First-principles data

[PBEsol] α-quartz SiO₂ (space group P3₁21), (0001) in-plane biaxial strain of -1.5%: out-of-plane strain ε⊥ for the (0001) orientation = 0.271 %
[PBEsol] NaNCO (space group R3m): electron band mass = 0.65 mₑ
[PET-OMAD-S (machine-learned potential)] LuCuS₂ (space group P3m1): second-order elastic constant C44 = 10.00 GPa, Poisson's ratio (Hill) = 0.384, longitudinal wave velocity of the polycrystalline aggregate = 3.948 km s⁻¹, shear sound speed (polycrystalline) = 1.714 km s⁻¹, θD^el = 217.0 K
[HSE06] CsO₃Cl (space group R3m): calculated band-gap energy = 7.00 eV